Calculated properties

Rh3Ca2As (space group R-3m, no. 166) / r2SCAN / mean density of states in a window of roughly ±0.4 eV centred on EF: 0.502 states/eV per atom